DFT results

Crystal  Space group  Method  Result  measured
TiSnF6  R-3  r2SCAN+U  formation energy -3.15 eV/atom  -
cubic LiMnCoNi  F-43m  PBE  maximum magnetic moment on an individual atom 2.41 μ_B; spontaneous magnetization 0.86 T; abs((N_↑ − N_↓)/(N_↑ + N_↓)) at E<sub>F</sub> 73 %; energy change from FM to the most stable non-FM ordering 20 meV per magnetic atom  -
Cs2Tl2SI2  I4/mmm  r2SCAN+rVV10  mean atomic volume 47.5 A^3/atom  -
MgAgAs-type LuNiSb  -  PBE  formation energy -0.86 eV/atom  -
cubic RbNiF<sub>3</sub>  -  PBE  maximum magnetic moment on an individual atom 1.57 μ_B; spontaneous magnetization 0.00 T; energy change from FM to the most stable non-FM ordering -169 meV per magnetic atom  RbNiF3 (P63/mmc): saturation magnetisation = 0.125 T
tetragonal SrEuTh<sub>2</sub>P<sub>4</sub>  I-4m2  r2SCAN  formation energy -1.63 eV/atom  -
CdCN2  R-3m  r2SCANh  formation energy -0.02 eV/atom  -
triclinic Li<sub>5</sub>Mn<sub>3</sub>Al<sub>2</sub>O<sub>10</sub>  P-1  PBE  density ρ 3.81 g/cm³; energy relative to competing phases 32 meV/atom; atomization energy per atom 5.06 eV/atom  -